Calculated properties

a free-standing ZrO₂ slab (parent phase: polar orthorhombic Pca21, orientation: (011), cation layers: 8) (bulk P along [001], HF surface density of 1 per 38 Å² on each of the two faces) was studied in r2SCAN+rVV10 (remark: not checked against measurements; it may have no barrier to the lower form; only metastable), where its mean cation q_Bader (cation layer 7 from the +P face) equals 2.67 e and its mean cation q_Bader (cation layer 8 from the +P face) equals 2.68 e.
a free-standing Hf₀.₅Zr₀.₅O₂ slab (parent phase: polar orthorhombic Pca21, orientation: (011), cation layers: 12) (polar c axis, alternating Hf/Zr layers, bare surfaces named for the polarization before relaxation) was studied in r2SCAN+rVV10 (remark: not checked against measurements; the film left that phase as it relaxed, and what it became depends on the search), where its mean cation q_Bader (cation layer 7 from the +P face) equals 2.66 e, its mean cation q_Bader (cation layer 8 from the +P face) equals 2.66 e, its mean cation q_Bader (cation layer 9 from the +P face) equals 2.66 e, its mean cation q_Bader (cation layer 10 from the +P face) equals 2.65 e, its mean cation q_Bader (cation layer 11 from the +P face) equals 2.64 e and its mean cation q_Bader (cation layer 12 from the +P face) equals 2.61 e.
Within r2SCAN+rVV10, a free-standing (011) film of 8 cation layers cut from polar orthorhombic (Pca21) HfO2 (polar axis c, with 2 H2O taken up on each face per 37 Å² cell) (remark: not checked against measurements) is found to have a mean cation q_Bader (cation layer 7 from the +P face) of 2.65 e and a mean cation q_Bader (cation layer 8 from the +P face) of 2.66 e.